Calculated properties

Task: estimate the DFT-r2SCAN result for N_{O} in β-Ga₂O₃ in C2/m, monoclinic (on O bonded to 3 Ga at 1.91 Å on average, magnetization 1 μB per cell at charge +2 and 0 μB per cell at charge +1, not the lowest-energy form at charge +1) (remark: this method missed its lab check).
Answer: transition level ε(2+/+) measured from the VBM 1.21 eV and transition level ε(2+/+) measured down from the CBM 1.81 eV

Q: What does r2SCAN+rVV10 give for w-GaN with 16.7% Sc on the cation sublattice, ordered as complete columns parallel to c (unstrained Ga₄₀Sc₈N₄₈ supercell) (remark: not checked against measurements)?
A: The longitudinal wave velocity along the c axis at constant electric displacement is 7.72 km/s.

Q: What does harmonic transition-state theory on rev-vdW-DF2 give for the reaction NH3* → NH2* + H* on Ir(111) precovered with 7.8 F per nm² (1.03 nm² cell) (remark: this method missed its lab check on clean surfaces' barriers; any barrier to entering the layer is left out)?
A: The log10(reaction probability per collision from the gas) at 300 °C, site blocking by the layer ignored is 0.0.

Task: estimate the rev-vdW-DF2 result for the reaction CH3NC* → CH2NC* + H* on Cu(111) (remark: this method missed its lab check).
Answer: activation barrier relative to the adsorbed reactant 1.46 eV

Q: What does r2SCAN on r2SCAN+rVV10 geometries give for a freestanding (110)-oriented tetragonal ZrO₂ (P42/nmc) thin film with a thickness of 6 cation layers (reference cell for hkl: 3.6 × 3.6 × 5.2 Å, adsorbate loading per face: 2 H₂O per 26 Å²) (remark: not checked against measurements; sensitive to the arrangement of H)?
A: The absolute value of the vacuum-level discontinuity across the film is 0.01 eV.

Q: What does DFT-r2SCAN give for a Ga atom (bonded to 4 O; 3.89 Å from the defect) at interstitial H (charge +1; as a hydroxyl; nearest metals Ga at 2.3 Å, Ga at 2.4 Å, Ga at 2.5 Å, Ga at 2.8 Å and Ga at 3.4 Å) in amorphous In-Ga oxide (In:Ga = 1:5) (remark: such values missed their lab check; a learned potential made the glass; includes a lasting rearrangement of the glass)?
A: The gallium-71 quadrupolar coupling C_Q is 10.4 MHz and the η (EFG) is 0.81.

Q: What does DFT-r2SCAN give for the 13 O atoms (those within 4 Å of the defect) at an O vacancy (charge 0; the missing O was bonded to 1 In and 2 Zn; nearest metals In at 1.8 Å, Zn at 1.8 Å, Zn at 2.2 Å, Zn at 2.8 Å and In at 3.4 Å) in amorphous 1:1:2 indium-gallium-zinc oxide (remark: not checked against measurements; a learned potential made the glass)?
A: The average defect-induced change in the initial-state O 1s binding energy of the same atoms is -0.11 eV.

Task: estimate the optB88-vdW//rev-vdW-DF2 result for the reaction SiH2Cl2* → SiH2Cl* + Cl* on Ni/Si-terminated NiSi(111) precovered with 1.9 acac per nm² (1.54 nm² cell, acac: acetylacetonate) (remark: the same calculation in rev-vdW-DF2 missed its lab check on clean surfaces' barriers; it binds differently on the clean surface; the clean surface's cell may differ in width; the clean surface's value is doubtful).
Answer: change in apparent activation energy relative to the clean surface, both measured from the gas phase -0.26 eV

Q: What does transition-state theory on PBE0-D3(BJ) give for the gas-phase reaction Ru(EtCp)(dmpd) + H2 → Ru(EtCp)H + Hdmpd (dmpd: 2,4-dimethylpentadienyl) (remark: not checked against measurements; the saddle lies below the separated products; oxidative addition wasn't searched)?
A: The log10 of the pseudo-first-order rate constant in s⁻¹ at 100 Pa of co-reactant and 200 °C is -17.4, the log10 of the pseudo-first-order rate constant in s⁻¹ at 100 Pa of co-reactant and 300 °C is -12.3 and the log10 of the pseudo-first-order rate constant in s⁻¹ at 100 Pa of co-reactant and 400 °C is -9.2.

Q: What does r2SCAN + Landauer transport give for Co at the hcp Ru Σ7(0001) twist boundary (sitting substitutionally on Ru positions, solute excess counted as 2.26 solute atoms per nm²) (remark: this method missed its lab check on pure metals' clean boundaries; what a magnetic solute adds depends strongly on the functional; the functionals differ on the solute's moment; may not be converged)?
A: The change in specific resistance relative to the clean grain boundary is 0.016 fΩ m², the specific resistance is 0.643 fΩ m², the mean electron reflectance is 52.0 % and the Landauer conductance divided by cross-sectional area is 0.8088 ×10¹⁵ S/m².

Task: estimate the ωB97M-V//ωB97X-D3(BJ) result for formation of the SiF⁻ product ion from gas-phase SiF(SH)⁻ by SH loss (remark: not checked against measurements).
Answer: ΔE_diss(0 K) 3.56 eV

Task: estimate the rev-vdW-DF2 result for the reaction chain-C6* → CCCCC* + C* on Si-terminated PtSi(011) (axes b < a < c) (chain-C6: a chain of bare carbon atoms).
Answer: length of the breaking C-C bond at the TS 2.21 angstrom, magnitude of the TS imaginary frequency with the slab atoms held fixed 215 cm^-1, net QTAIM charge on the adsorbate in the transition state -3.10 e and ΔZPE‡ (forward) -0.08 eV

Task: estimate the transition-state theory on rev-vdW-DF2//r2SCAN+rVV10 result for the reaction SiH3(nBu) → SiH2(nBu)* + H* (SiH3(nBu) = butylsilane) on amorphous Al₂O₃ with 7.2 OH/nm² (supercell area 1.11 nm², p_gas = 10 Pa) (remark: this method missed its lab check on sticking probabilities; includes a surface proton's move; one patch of a glass that a learned potential made; the product can fall back, so it assumes a further step that takes 1 s; the product is barely a minimum; the slab has a lower form; with estimated vibrations).
Answer: log₁₀ of the net reaction rate per surface site (s⁻¹) at 150 °C, side reactions ignored -18.8, log₁₀ of the net reaction rate per surface site (s⁻¹) at 250 °C, side reactions ignored -18.2, log₁₀ of the net reaction rate per surface site (s⁻¹) at 350 °C, side reactions ignored -17.8 and log₁₀ of the net reaction rate per surface site (s⁻¹) at 450 °C, side reactions ignored -17.5

Task: estimate the r2SCAN (VASP) result for As substituting for Al at the (111) coherent twin boundary in Al in Fm3̄m, cubic.
Answer: relaxation volume at a bulk-like site far from the fault plane 2.9 Å3

Q: What does DFT-r2SCAN give for N on Si's site in beta-Si3N4 in P63/m (net spin 0 μB at charge -1 and 1 μB at charge -2) (remark: such values missed their lab check)?
A: The ΔE_rel at q = -1, initial geometry q = -2 is 0.96 eV, the Huang–Rhys factor S for relaxation in charge state -1 from the geometry of charge state -2 is 12, the ħΩ (charge -1, -1/-2 configuration coordinate) is 73 meV, the ΔE_rel at q = -2, initial geometry q = -1 is 0.93 eV, the Huang–Rhys factor S for relaxation in charge state -2 from the geometry of charge state -1 is 12 and the ħΩ (charge -2, -1/-2 configuration coordinate) is 70 meV.

Task: estimate the ωB97M-V//ωB97X-D3(BJ) result for the product complex of the gas-phase protolysis Pt(MeCp)(CH3)3 + HI → Pt(CH3)3I + MeCpH (singlet; MeCpH: 1-methylcyclopentadiene) (remark: not checked against measurements).
Answer: ΔH_298 with respect to the isolated reactants -53.4 kJ mol⁻¹

Task: estimate the DFT-HSE06 result for 2 H added to a Zn vacancy near the interface of a-HfO₂ deposited on a-InGaZn₄O₇ (at a depth of 2.2 Å in amorphous InGaZn₄O₇ from interface 1) (remark: one site in one model; the passivant doesn't stay bonded at the defect; the defect moves or rebonds away from this site; this method missed its lab check).
Answer: isotropic hyperfine coupling constant A_iso of the 17O nucleus with the most spin density, charge state +3 -53.2 MHz

Task: estimate the r2SCAN+rVV10//rev-vdW-DF2 result for CH2CHCH adsorbed on N/Ti-terminated TiN(100) (remark: the same calculation in rev-vdW-DF2 missed its lab check).
Answer: E_f (vs. CH₄(g), H₂(g)) 4.04 eV

Q: What does ωB97M-V//r2SCAN+rVV10 with a CCSD(T) cluster correction give for the reaction O-SiMe3* + H2O2 → O-SiMe2(OMe)* + H2O (oxidant's insertion; following O-H* + SiMe3(NMe2) → O-SiMe3* + HNMe2; the grafted Si is bonded to one O of the surface) on α-cristobalite SiO₂(101) surface with a single-silanol density of 4.9 nm⁻² (1.63 nm² supercell) (remark: not checked against measurements)?
A: The reactant adsorption energy (negative if bound) is -0.67 eV, the reaction energy after desorption of the gaseous product, relative to the separated reactants is -3.72 eV, the reaction energy ΔE, separated reactants → adsorbed products (before desorption) is -4.37 eV and the desorption energy of the gas-phase product is 0.65 eV.

Q: What does B2GP-PLYP-D3(BJ)//ωB97X-D3(BJ) give for the gas-phase dissociative ionization e⁻ + Si(NHMe) → Si⁺ + NHMe + 2 e⁻ (remark: not checked against measurements)?
A: The thermochemical threshold E_th(0 K) is 12.15 eV.

Q: What does ωB97M-V//ωB97X-D3(BJ) give for SiH(NH₂)⁻(g) → SiH(g) + NH₂⁻(g) (remark: not checked against measurements; more diffuse functions might bind the anion more; the ion is at best metastable)?
A: The ΔE_diss(0 K) is 3.75 eV.

Q: What does DD-RSH-CAM give for Si_{N} in gallium aluminum nitride GaAl₇N₈ in Cm, monoclinic (ordered alloy, Wyckoff position 2a, neighbors: 3 Al + 1 Ga, mean distance 1.91 Å) (remark: this method missed its lab check on levels)?
A: The emission FWHM at 300 K for electron capture in charge state 0 is 0.57 eV.

Task: estimate the ωB97M-V/SMD//B3LYP-D4 result for the combined attack of HF(aq) and H₃O⁺(aq) that cleaves the Si–N bond in silicon nitride modeled as the cluster Si(NHSiH₃)F₂-NHSiH₃ (3 more waters included explicitly, 1 mol dm⁻³ etchant with its components already associated, proceeds associatively) (remark: this method missed its lab check; in ωB97M-V/SMD it lies below a neighboring minimum, so is no barrier from that side).
Answer: ΔG‡(TS2, H transfer) measured from the separated reactants at 25 °C 26.8 kJ mol⁻¹ and Gibbs energy of the Si–O bond-forming transition state TS4 referenced to infinitely separated reactants at 25 °C -17.2 kJ mol⁻¹

Task: estimate the r2SCAN+rVV10 result for the etch step (*Ge)GeF3 + HF(g) → *GeH + GeF4(g) (HF breaking the last Ge-Ge back bond; once the site has reacted with 2 F2) on germanium (100) surface in the 2×1 reconstruction with one fluorine atom at each end of every dimer (cell area 1.28 nm²) (remark: not checked against measurements; may include the relief of strain in an etched pit; the by-product is still bonded).
Answer: energy of the adsorbed products relative to the separated reactants 0.16 eV and desorption energy E_des of the volatile product 0.31 eV

Task: estimate the scalar-relativistic PBE0 result for a two-atom system of uncharged Y and Os in free space (classical trajectories on the repulsive branch of the lowest potential curve found, at the stated c.m. energy) (remark: not checked against measurements).
Answer: MTCS at 100 eV 4.77 Å², MTCS at 300 eV 3.23 Å², MTCS at 1000 eV 1.90 Å² and MTCS at 3000 eV 1.06 Å²

Task: estimate the scalar-relativistic r2SCAN result for an isolated pair of neutral Mg and Bi atoms (lowest electronic state found, classical scattering by the repulsive part of the potential, by centre-of-mass energy) (remark: not checked against measurements).
Answer: MTCS at 100 eV 4.17 Å², MTCS at 300 eV 2.53 Å², MTCS at 1000 eV 1.30 Å² and MTCS at 3000 eV 0.645 Å²

Task: estimate the ωB97X-D3(BJ) result for gaseous BMe3(NCMe)⁺ (doublet, cation of: (acetonitrile)trimethylboron).
Answer: shortest B–C bond length (central atom to ligand) 1.572 angstrom, largest B–C separation between centre and ligand 2.059 angstrom, distance between the boron and nitrogen atoms 1.558 angstrom, θ_min(C–B–C) 101 deg, largest angle subtended at B by two C atoms 126 deg and minimum bond angle θ(C–B–N) 99 deg

Task: estimate the r2SCAN+rVV10 result for perovskite SrHfO3 with 1 Si for Hf in 8 formula units (stress-free, space group R-3, pseudocubic axes a ≤ b ≤ c) (remark: this method missed its lab check).
Answer: a-axis soft-mode frequency 79 cm^-1, soft-mode frequency (E ∥ b) 79 cm^-1, soft-mode frequency along the c axis 79 cm^-1, soft-mode share of the a-axis lattice permittivity 0.12, relative contribution of the soft mode to the lattice dielectric constant along b 0.12 and soft-mode fraction of the ionic dielectric constant along c 0.12

Q: What does scalar-relativistic r2SCAN give for a two-atom system of uncharged Cl and Ir in free space (lowest state found, positive when the dipole vector (− to +) points toward Ir)?
A: The electric dipole moment μ(r = 0.7 Å) is 1.39 D, the electric dipole moment μ(r = 0.8 Å) is 3.41 D, the electric dipole moment μ(r = 0.9 Å) is 0.03 D, the electric dipole moment μ(r = 1 Å) is -0.72 D, the electric dipole moment μ(r = 1.1 Å) is 0.22 D and the electric dipole moment μ(r = 1.2 Å) is 0.65 D.

Q: What does HSE06-D3(BJ)//r2SCAN+rVV10 with a ωB97M-V cluster correction give for the reaction H* + H* → H2(g) (recombinative desorption) at the two atoms of one dimer (Si-H and Si-H) on H-covered Si(001)-2×1, with one C atom just under the site (2.36 nm² supercell) (remark: not checked against measurements)?
A: The overall reaction energy, products separated is 2.36 eV, the reaction energy, final state = products on the surface before desorption is 2.26 eV and the desorption energy of the gas-phase product is 0.10 eV.

Q: What does HSE06-D3//r2SCAN+rVV10 give for MgCp2 adsorbed on fluorinated wurtzite ZnO(10-10), with 11.9 F per nm² (coverage 0.75 per nm², intact) (remark: not checked against measurements; partly dissociated, with a bond stretched by over 18%; the gap nearly closes, so it's sensitive to the cell and method; the surface is metastable, as it has a lower form; a bond of the surface opens)?
A: The adsorption energy (negative if bound) is -1.65 eV.

Q: What does r2SCAN+rVV10 give for one CO2 molecule in organosilicate glass (SiCOH) with CH2 as a quarter of its bridges (modelled as Si32C16O48H32) (at one cell's lowest site, centred 2.94 Å from the nearest atom of the undisturbed glass, closest contact O to H 2.75 Å, at rest) (remark: the glass is a bond-switching model)?
A: The net molecular charge (Bader) is -0.01 e, the maximum intramolecular bond distance is 1.170 angstrom, the maximum host-atom displacement is 0.05 angstrom and the glass strain energy is 0.01 eV.